{"compound": "adsorbate-free W(110)", "system": "N atom (in C2H6N; bonded to 2 C, and to 2 W of the surface) of reacted Ta(NMe2)5 (split into C8H24N4Ta (on W) and C2H6N (on W)), coverage 0.88 per nm²", "method": "RPBE ΔSCF on r²SCAN+rVV10 geometries", "remark": "not checked against measurements; other products may be lower", "core-level N 1s binding-energy shift (relative to N bonded to 2 C and Ta in gaseous Ta(NMe2)5, a mean over 5 such atoms, after adding the adsorbate-free surface's work function) [eV]": 0.82}
{"compound": "pristine β-Ga2O3(010)", "system": "N atom (in C6H18HfN3; bonded to 2 C and Hf, and to Ga of the surface; one of 2 alike) of the adsorbed product of the step Hf(NMe2)4 → Hf(NMe2)3* + NMe2*, coverage 0.73 per nm²", "method": "HSE06 ΔSCF on r²SCAN+rVV10 geometries", "remark": "not checked against measurements; the surface is metastable, as it has a lower form; the product may have lower forms", "N 1s CLS vs. the N site with one Hf and 2 C as bonded neighbours in gas-phase TDMAHf [eV]": 1.76}
{"compound": "adsorbate-free Cu(111)", "system": "N atom (bonded to 2 H and C, and to Cu of the surface) of intact adsorbed tBuNH2, coverage 1.14 per nm²", "method": "r²SCAN ΔSCF on r²SCAN+rVV10 geometries", "remark": "not checked against measurements", "core-level N 1s binding-energy shift (relative to N bonded to 2 H and C in gaseous tBuNH2, after adding the adsorbate-free surface's work function) [eV]": -0.16, "initial-state part of the N 1s shift (relative to N bonded to 2 H and C in gaseous tBuNH2, after adding the adsorbate-free surface's work function) [eV]": 2.72, "final-state (screening) part of the N 1s shift (relative to N bonded to 2 H and C in gaseous tBuNH2, after adding the adsorbate-free surface's work function) [eV]": -2.88}
{"compound": "wurtzite gallium nitride", "system": "V_{N}–Zn_{Ga} pair, charge 0, atom: N with 3 Ga at 1.91 to 1.94 Å and 1 Zn at 1.97 Å, 2.0 Å from the defect", "method": "PBEsol ΔSCF on r²SCAN geometries", "remark": "such values missed their lab check", "N 1s core-level shift relative to the perfect crystal [eV]": -0.32}
{"compound": "silanol-terminated SiO2 (α-cristobalite, (101) face) with 4.9 single ≡Si–OH sites per nm²", "system": "N atom (in C16H41N4Nb; bonded to 2 C and Nb) of reacted Nb(NtBu)(NEt2)3 (turned into C16H41N4Nb (with H2 from the slab, on O)), coverage 0.61 per nm²", "method": "r²SCAN ΔSCF on r²SCAN+rVV10 geometries", "remark": "not checked against measurements; other products may be lower", "core-level N 1s binding-energy shift (relative to N bonded to 2 C and Nb in gaseous Nb(NtBu)(NEt2)3, a mean over 3 such atoms) [eV]": 1.16, "initial-state part of the N 1s shift (relative to N bonded to 2 C and Nb in gaseous Nb(NtBu)(NEt2)3, a mean over 3 such atoms) [eV]": 1.78, "final-state (screening) part of the N 1s shift (relative to N bonded to 2 C and Nb in gaseous Nb(NtBu)(NEt2)3, a mean over 3 such atoms) [eV]": -0.62}
{"compound": "bare anatase-phase TiO2 (101) substrate", "system": "N atom (bonded to 2 C and Si) of intact adsorbed SiH3(NiPr2), coverage 0.86 per nm²", "method": "HSE06 ΔSCF on r²SCAN+rVV10 geometries", "remark": "not checked against measurements", "N 1s binding energy shift relative to N bonded to 2 C and Si in gas-phase SiH3(NiPr2) [eV]": -0.11}
{"compound": "bare alpha-Al2O3 (0001)", "system": "N atom (in C8H24N4Ta; bonded to 2 C and Ta; one of 2 alike) of reacted Ta(NMe2)5 (split into C8H24N4Ta (on Al and O) and C2H6N (on Al)), coverage 0.73 per nm²", "method": "PBEsol ΔSCF on r²SCAN+rVV10 geometries", "remark": "not checked against measurements; other products may be lower", "N 1s binding energy shift with respect to N bonded to 2 C and Ta in gaseous pentakis(dimethylamido)tantalum, average of 5 such atoms [eV]": 0.98}
{"compound": "4H-silicon carbide", "system": "Ti_{Si}–N_{C} pair, 4H polytype, charge +1, on the C site with 4 Si at 1.88 to 1.90 Å and the Si site with 4 C at 1.88 to 1.89 Å, atom: N with 3 Si at 1.86 to 1.87 Å and 1 Ti at 2.03 Å, part of the defect", "method": "HSE06 ΔSCF on r²SCAN geometries", "remark": "such values missed their lab check", "N 1s XPS chemical shift vs. N on the C site (q = +1) [eV]": -0.48}
{"compound": "adsorbate-free Co(0001)", "system": "N atom (bonded to 2 N, and to Co of the surface) of intact adsorbed benzotriazole, coverage 1.19 per nm²", "method": "r²SCAN ΔSCF on r²SCAN+rVV10 geometries", "remark": "not checked against measurements", "core-level N 1s binding-energy shift (relative to N bonded to 2 N in gaseous benzotriazole, after adding the adsorbate-free surface's work function) [eV]": -1.81, "initial-state part of the N 1s shift (relative to N bonded to 2 N in gaseous benzotriazole, after adding the adsorbate-free surface's work function) [eV]": 1.61, "final-state (screening) part of the N 1s shift (relative to N bonded to 2 N in gaseous benzotriazole, after adding the adsorbate-free surface's work function) [eV]": -3.42}
{"compound": "ZnO(10-10) (wurtzite), fluorinated, 11.9 F per square nanometre", "system": "N atom (bonded to 2 H and C, and to Zn of the surface; donating an H bond to F) of intact adsorbed aniline, coverage 0.75 per nm²", "method": "HSE06 ΔSCF on r²SCAN+rVV10 geometries", "remark": "not checked against measurements; the surface is metastable, as it has a lower form; a bond of the surface opens", "N 1s CLS vs. N bonded to 2 H and C in gaseous benzenamine [eV]": 1.99}
{"compound": "Al2SiO5 on GaN(0001)", "system": "N atom (bonded to 4 Ga at 1.92 to 2.00 Å; 2.0 Å from the defect's centre; 1.5 Å into the GaN from the interface at the Ga face (0001) of GaN) at a Ga dangling bond (backed by three N) (charge 0; spin moment 1 μB; 0.8 Å into the GaN from the interface at the Ga face (0001) of GaN) in a stack", "method": "HSE06 ΔSCF", "remark": "atoms' shifts narrowly missed their lab check; one small model of the interface; the mean of any spin-split line", "N 1s core-level shift relative to the same atom in the defect-free structure [eV]": -0.01}
{"compound": "hydroxylated monoclinic HfO2 (-111) facet with 2.3 terminal OH and 2.3 μ-OH groups per nm²", "system": "N atom (in C12H29N3Ta; bonded to C and Ta, and to Hf of the surface) of the adsorbed product of the step O-H* + Ta(NtBu)(NEt2)3 → O-Ta(NtBu)(NEt2)2* + HNEt2, coverage 0.76 per nm²", "method": "r²SCAN ΔSCF on r²SCAN+rVV10 geometries", "remark": "not checked against measurements; the product may have lower forms", "core-level N 1s binding-energy shift (relative to N bonded to C and Ta in gaseous Ta(NtBu)(NEt2)3) [eV]": -0.11, "initial-state part of the N 1s shift (relative to N bonded to C and Ta in gaseous Ta(NtBu)(NEt2)3) [eV]": 0.96, "final-state (screening) part of the N 1s shift (relative to N bonded to C and Ta in gaseous Ta(NtBu)(NEt2)3) [eV]": -1.07}
{"compound": "surface-hydroxylated m-ZrO2(001) (7.5 OH_br/nm²)", "system": "N atom (in C6H16HfN2; bonded to 2 C and Hf, and to Zr of the surface) of the adsorbed product of the step O-H* + O-Hf(NEtMe)3* → (O)2Hf(NEtMe)2* + HNEtMe (earlier: Hf(NEtMe)4 binds at O-H and loses NEtMe as HNEtMe), coverage 0.93 per nm²", "method": "PBEsol ΔSCF on r²SCAN+rVV10 geometries", "remark": "not checked against measurements; the product may have lower forms", "nitrogen 1s core-level shift (CLS) from the N site with 2 C and one Hf as nearest neighbours in an isolated Hf(NEtMe)4 molecule [eV]": -0.13}
{"compound": "TiN(001)–monoclinic HfO2(010)–TiN(001) sandwich structure", "system": "N atom (bonded to 1 N at 1.40 Å and 4 Ti at 1.99 to 2.13 Å; 2.5 Å from the defect's centre; 0.3 Å into the electrode from the electrode's outer plane) at interstitial O (2.3 Å into the electrode from the electrode's outer plane) in a stack", "method": "LAK ΔSCF on r²SCAN geometries", "remark": "atoms' shifts narrowly missed their lab check; one small model of the interface; the stack has a lower, rebuilt form; includes a wider rearrangement of the stack; atoms move off their sites", "N 1s core-level shift relative to the same atom in the defect-free structure [eV]": 0.95}
{"compound": "wurtzite AlN", "space_group": "P63mc", "system": "Be on Al's site next to Ge on Al's site, charge 0, atom: N with 1 Ge at 1.86 Å, 2 Al at 1.90 Å and 1 Be at 1.92 Å, 1.9 Å from the defect", "method": "r²SCAN ΔSCF", "remark": "such values missed their lab check", "N 1s core-level shift relative to the perfect crystal [eV]": 0.27, "initial-state N 1s binding-energy shift with respect to the pristine crystal [eV]": 0.49, "final-state contribution to the N 1s core-level shift relative to the perfect crystal [eV]": -0.22}
{"compound": "amorphous SiO2 capacitor with TiN(001) electrodes and 1.7 excess O atoms per nm²", "system": "N atom (bonded to 1 Si at 1.72 Å and 5 Ti at 2.16 to 2.66 Å; 3.0 Å from the defect's centre; 0.5 Å outside the electrode's outer plane) at an N vacancy (in the electrode's outer plane) in a stack", "method": "LAK ΔSCF on r²SCAN geometries", "remark": "atoms' shifts narrowly missed their lab check; one small model of the interface", "N 1s core-level shift relative to the same atom in the defect-free structure [eV]": 0.22}
{"compound": "β-silicon nitride", "space_group": "P6_3/m, #176", "system": "Si_{N}–Mg_{Si} pair, charge +1, on the N site with 3 Si at 1.73 Å, atom: N with 3 Si at 1.75 to 1.88 Å and 1 Mg at 2.20 Å, 1.9 Å from the defect", "method": "HSE06 ΔSCF on r²SCAN geometries", "remark": "such values missed their lab check", "N 1s XPS chemical shift vs. the equivalent site in the defect-free crystal [eV]": 0.34, "N 1s XPS chemical shift vs. the mean of all nitrogen sites in the defect-free crystal [eV]": 0.44}
{"compound": "bare C54-TiSi2(001)", "system": "N atom (bonded to H, C and Si, and to Si of the surface) of intact adsorbed SiH2(NHtBu)2, coverage 0.64 per nm²", "method": "RPBE ΔSCF on r²SCAN+rVV10 geometries", "remark": "not checked against measurements; the thin slab distorts; the surface is metastable, as it has a lower form; at best metastable, as a reacted form is lower", "core-level N 1s binding-energy shift (relative to N bonded to H, C and Si in gaseous SiH2(NHtBu)2, after adding the adsorbate-free surface's work function) [eV]": -0.73}